Calculated properties

Compound, Space group, Theory, Remark, Mixing enthalpy with respect to I41/amd HfSiO4 and I41/amd SnSiO4 [meV/atom]
HfSnSi2O8, I-4m2, DFT-PBE, doubtful: it includes the strain energy of another functional's geometry, -5.069